{"compound": "TaZrCu", "space_group": "I4mm", "method": "MACE-MPA-0 (machine-learned potential)", "lowest zone-center optical phonon frequency (negative if imaginary) [cm^-1]": 91.36}
{"compound": "AsInP2", "space_group": "Cm", "method": "PET-OMat-S (machine-learned potential)", "lowest zone-center optical phonon frequency (negative if imaginary) [cm^-1]": 48.38}
{"compound": "RuGe", "space_group": "Pm-3m", "system": "uniaxially strained by -1.2% along [001]", "method": "PET-OMat-S (machine-learned potential)", "lowest zone-center optical phonon frequency (negative if imaginary) [cm^-1]": 159.5}
{"compound": "ordered InP0.75As0.25", "space_group": "P3m1", "method": "PBEsol", "lowest zone-center optical phonon frequency (negative if imaginary) [cm^-1]": 39.51}
{"compound": "HfMoSi2", "space_group": "Pmm2", "method": "PBEsol", "lowest zone-center optical phonon frequency (negative if imaginary) [cm^-1]": 145.5}
{"compound": "ordered Hf0.5Zr0.5SiO4", "space_group": "I-4m2", "system": "(001) biaxial strain, ε = -3%", "method": "LDA", "lowest zone-center optical phonon frequency (negative if imaginary) [cm^-1]": 64.64}
{"compound": "H-LaBO3", "space_group": "P21/m", "system": "uniaxially strained by -2% along [001]", "experiment": "unstrained LaBO3 (Pnma): refractive index = 1.882 (at 589 nm, greatest principal value)", "method": "PBE", "lowest zone-center optical phonon frequency (negative if imaginary) [cm^-1]": 75.63, "⟨ε∞⟩": 3.713, "n_avg (long-wavelength limit, mean over directions)": 1.927}
{"compound": "BiVO4", "space_group": "P-4m2", "method": "SevenNet-0 (machine-learned potential)", "remark": "doubtful: it relaxed to a cell whose proportions differ from the given one's by over 8%", "lowest zone-center optical phonon frequency (negative if imaginary) [cm^-1]": -185.2}
{"compound": "Al4As3Sb", "space_group": "Pmm2", "system": "-1.6% biaxial strain in the (100) plane", "method": "PBE", "lowest zone-center optical phonon frequency (negative if imaginary) [cm^-1]": 66.15}
{"compound": "NbSe2", "system": "sheet, +0.75% biaxial strain in its plane", "method": "GFN1-xTB (tight binding)", "lowest zone-center optical phonon frequency (negative if imaginary) [cm^-1]": 109.9}
{"compound": "L12 Fe3Pt", "space_group": "Pm-3m", "system": "at p = 3 GPa", "method": "MACE-MPA-0 (machine-learned potential)", "lowest zone-center optical phonon frequency (negative if imaginary) [cm^-1]": 131.4}
{"compound": "CuAl3", "space_group": "C2/m", "system": "+2.4% [100] uniaxial strain, lateral dimensions fixed", "method": "PBEsol", "lowest zone-center optical phonon frequency (negative if imaginary) [cm^-1]": 87.35}